DFT results

## monoclinic HfO$_2$ in No. 14, carbon interstitial, lowest formation energy configuration for each q
HSE06 results
remark: not checked against measurements
lowest principal value of the elastic dipole (positive if it expands the crystal) (charge +2, Fermi level at the valence band top): 4.6 eV
middle principal value of the elastic dipole (positive if it expands the crystal) (charge +2, Fermi level at the valence band top): 8.9 eV
highest principal value of the elastic dipole (positive if it expands the crystal) (charge +2, Fermi level at the valence band top): 13.4 eV

## monoclinic ZrO$_2$ in No. 14, complex formed by oxygen-site fluorine and oxygen-site nitrogen, lowest formation energy configuration for each q
HSE06 results
remark: the supercell may bias an open shell's anisotropy; unreliable, as a carrier is only weakly bound; not checked against measurements
lowest principal value of the elastic dipole (positive if it expands the crystal) (charge -1, Fermi level at the valence band top): 0.7 eV
middle principal value of the elastic dipole (positive if it expands the crystal) (charge -1, Fermi level at the valence band top): 2.8 eV
highest principal value of the elastic dipole (positive if it expands the crystal) (charge -1, Fermi level at the valence band top): 8.3 eV

## C-type Y$_2$O$_3$, oxygen vacancy, lowest formation energy configuration for each q
DD-r²SCAN results
remark: the supercell may bias an open shell's anisotropy; not checked against measurements
lowest principal value of the elastic dipole (positive if it expands the crystal) (charge +1, Fermi level at the valence band top): -0.3 eV
middle principal value of the elastic dipole (positive if it expands the crystal) (charge +1, Fermi level at the valence band top): 1.1 eV
highest principal value of the elastic dipole (positive if it expands the crystal) (charge +1, Fermi level at the valence band top): 1.8 eV

## diamond cubic Si, complex formed by substitutional boron and the copper interstitial, lowest formation energy configuration for each q
r2SCAN results
lowest principal value of the elastic dipole (positive if it expands the crystal) (charge 0): -7.3 eV
middle principal value of the elastic dipole (positive if it expands the crystal) (charge 0): -6.1 eV
highest principal value of the elastic dipole (positive if it expands the crystal) (charge 0): -6.1 eV

## wurtzite AlN in No. 186, complex formed by nitrogen-site oxygen and a nitrogen vacancy, lowest formation energy configuration for each q
HSE06 results
remark: not checked against measurements
lowest principal value of the elastic dipole (positive if it expands the crystal) (charge -1, Fermi level at the valence band top): -2.0 eV
middle principal value of the elastic dipole (positive if it expands the crystal) (charge -1, Fermi level at the valence band top): 4.4 eV
highest principal value of the elastic dipole (positive if it expands the crystal) (charge -1, Fermi level at the valence band top): 4.8 eV

## 4H-SiC in No. 186, boron interstitial, lowest formation energy configuration for each q
HSE06 results
remark: not checked against measurements
lowest principal value of the elastic dipole (positive if it expands the crystal) (charge +3, Fermi level at the valence band top): -6.9 eV
middle principal value of the elastic dipole (positive if it expands the crystal) (charge +3, Fermi level at the valence band top): 6.7 eV
highest principal value of the elastic dipole (positive if it expands the crystal) (charge +3, Fermi level at the valence band top): 6.7 eV

## bixbyite In$_2$O$_3$ in No. 206, complex formed by an oxygen vacancy and the hydrogen interstitial, lowest formation energy configuration for each q
DD-r²SCAN results
remark: the pair may not be bound; not checked against measurements
lowest principal value of the elastic dipole (positive if it expands the crystal) (charge +3, Fermi level at the valence band top): 7.5 eV
middle principal value of the elastic dipole (positive if it expands the crystal) (charge +3, Fermi level at the valence band top): 10.7 eV
highest principal value of the elastic dipole (positive if it expands the crystal) (charge +3, Fermi level at the valence band top): 12.6 eV

## InGaZnO$_4$ in No. 10, zinc-site lithium, cation-ordered supercell, global-minimum configuration found per charge state
HSEsol results
remark: the supercell may bias an open shell's anisotropy; not checked against measurements
lowest principal value of the elastic dipole (positive if it expands the crystal) (charge 0): -2.3 eV
middle principal value of the elastic dipole (positive if it expands the crystal) (charge 0): -1.1 eV
highest principal value of the elastic dipole (positive if it expands the crystal) (charge 0): 0.8 eV

## C in Fd-3m, interstitial Zr, in the lowest form on its migration path
HSE06 results
remark: depends on the cell's size; the same calculation in r2SCAN missed its lab check
lowest principal value of the elastic dipole (positive if it expands the crystal) (charge 0): 53.2 eV
middle principal value of the elastic dipole (positive if it expands the crystal) (charge 0): 63.2 eV
highest principal value of the elastic dipole (positive if it expands the crystal) (charge 0): 123.2 eV

## α-quartz SiO$_2$ in No. 154, iron interstitial, in the lowest-energy configuration along its migration path
PBEsol results
remark: the supercell may bias an open shell's anisotropy; not checked against measurements
lowest principal value of the elastic dipole (positive if it expands the crystal) (charge +2, Fermi level at the valence band top): -1.9 eV
middle principal value of the elastic dipole (positive if it expands the crystal) (charge +2, Fermi level at the valence band top): -0.7 eV
highest principal value of the elastic dipole (positive if it expands the crystal) (charge +2, Fermi level at the valence band top): 3.4 eV

## β-Ga$_2$O$_3$, gallium-site magnesium, lowest formation energy configuration for each q
DD-r²SCAN results
remark: the supercell may bias an open shell's anisotropy; not checked against measurements
lowest principal value of the elastic dipole (positive if it expands the crystal) (charge +1, Fermi level at the valence band top): 4.3 eV
middle principal value of the elastic dipole (positive if it expands the crystal) (charge +1, Fermi level at the valence band top): 7.3 eV
highest principal value of the elastic dipole (positive if it expands the crystal) (charge +1, Fermi level at the valence band top): 8.6 eV

## diamond-cubic Ge, complex formed by a single vacancy and the oxygen interstitial, lowest formation energy configuration for each q
HSE06 results
lowest principal value of the elastic dipole (positive if it expands the crystal) (charge -2, Fermi level at the valence band top): -14.1 eV
middle principal value of the elastic dipole (positive if it expands the crystal) (charge -2, Fermi level at the valence band top): 0.9 eV
highest principal value of the elastic dipole (positive if it expands the crystal) (charge -2, Fermi level at the valence band top): 2.4 eV

## hexagonal close-packed Ru, oxygen interstitial, in the lowest-energy configuration along its migration path
PBEsol results
remark: this method missed its lab check
lowest principal value of the elastic dipole (positive if it expands the crystal): 19.0 eV
middle principal value of the elastic dipole (positive if it expands the crystal): 19.0 eV
highest principal value of the elastic dipole (positive if it expands the crystal): 32.9 eV

## FeSi-type CoSi, cobalt-site germanium
RPBE results
remark: not checked against measurements
lowest principal value of the elastic dipole (positive if it expands the crystal): 10.6 eV
middle principal value of the elastic dipole (positive if it expands the crystal): 10.6 eV
highest principal value of the elastic dipole (positive if it expands the crystal): 13.9 eV

## W in Im-3m, Ag on W's site next to a vacancy of W, in the lowest form on its migration path
r2SCAN results
remark: the same calculation in PBEsol missed its lab check
lowest principal value of the elastic dipole (positive if it expands the crystal): -13.2 eV
middle principal value of the elastic dipole (positive if it expands the crystal): -8.4 eV
highest principal value of the elastic dipole (positive if it expands the crystal): -8.4 eV

## ordered Hf$_{0.5}$Zr$_{0.5}$O$_2$ in No. 7, gold interstitial, ordered alloy, lowest-energy configuration along the migration path
r2SCAN results
remark: depends on the cell's size; a rival form or path lies close; not checked against measurements
lowest principal value of the elastic dipole (positive if it expands the crystal) (charge +3, Fermi level at the valence band top): 23.2 eV
middle principal value of the elastic dipole (positive if it expands the crystal) (charge +3, Fermi level at the valence band top): 25.9 eV
highest principal value of the elastic dipole (positive if it expands the crystal) (charge +3, Fermi level at the valence band top): 47.7 eV

## hexagonal La$_2$O$_3$ in No. 164, oxygen-site nitrogen, lowest formation energy configuration for each q
HSE06 results
remark: not checked against measurements
lowest principal value of the elastic dipole (positive if it expands the crystal) (charge -1, Fermi level at the valence band top): 1.1 eV
middle principal value of the elastic dipole (positive if it expands the crystal) (charge -1, Fermi level at the valence band top): 4.5 eV
highest principal value of the elastic dipole (positive if it expands the crystal) (charge -1, Fermi level at the valence band top): 4.5 eV

## corundum (Al$_2$O$_3$), complex formed by oxygen-site carbon and an oxygen vacancy, lowest formation energy configuration for each q
HSE06 results
remark: not checked against measurements
lowest principal value of the elastic dipole (positive if it expands the crystal) (charge 0): 2.1 eV
middle principal value of the elastic dipole (positive if it expands the crystal) (charge 0): 17.9 eV
highest principal value of the elastic dipole (positive if it expands the crystal) (charge 0): 19.0 eV

## ZrSiO$_4$ in No. 141, complex formed by a zirconium vacancy and the hydrogen interstitial, lowest formation energy configuration for each q
HSE06 results
remark: not checked against measurements
lowest principal value of the elastic dipole (positive if it expands the crystal) (charge -1, Fermi level at the valence band top): -0.5 eV
middle principal value of the elastic dipole (positive if it expands the crystal) (charge -1, Fermi level at the valence band top): 10.6 eV
highest principal value of the elastic dipole (positive if it expands the crystal) (charge -1, Fermi level at the valence band top): 15.0 eV

## wurtzite GaN in P63mc, Pb on Ga's site, in its lowest form at each charge
HSE06 results
remark: not checked against measurements
lowest principal value of the elastic dipole (positive if it expands the crystal) (charge +1, Fermi level at the valence band top): 10.7 eV
middle principal value of the elastic dipole (positive if it expands the crystal) (charge +1, Fermi level at the valence band top): 13.3 eV
highest principal value of the elastic dipole (positive if it expands the crystal) (charge +1, Fermi level at the valence band top): 13.3 eV

## sinoite (Si$_2$N$_2$O), nitrogen vacancy, lowest formation energy configuration for each q
HSE06 results
remark: the same atoms are lower as another defect; the supercell may bias an open shell's anisotropy; not checked against measurements
lowest principal value of the elastic dipole (positive if it expands the crystal) (charge 0): -14.5 eV
middle principal value of the elastic dipole (positive if it expands the crystal) (charge 0): -0.3 eV
highest principal value of the elastic dipole (positive if it expands the crystal) (charge 0): 3.5 eV

## rutile GeO$_2$, germanium-site copper, lowest formation energy configuration for each q
DD-r²SCAN results
remark: the supercell may bias an open shell's anisotropy; not checked against measurements
lowest principal value of the elastic dipole (positive if it expands the crystal) (charge -1, Fermi level at the valence band top): 1.6 eV
middle principal value of the elastic dipole (positive if it expands the crystal) (charge -1, Fermi level at the valence band top): 4.5 eV
highest principal value of the elastic dipole (positive if it expands the crystal) (charge -1, Fermi level at the valence band top): 5.2 eV